| formula | system | functional | remark | E_seg relative to a substitutional site in bulk Rh (negative if bound) [eV] |
|---|---|---|---|---|
| Hf located at the Σ5 (001) twist grain boundary of fcc Rh | substituting on the most compressed Rh site, one solute atom per 0.72 nm² | r2SCAN | this method missed its lab check | 0.11 |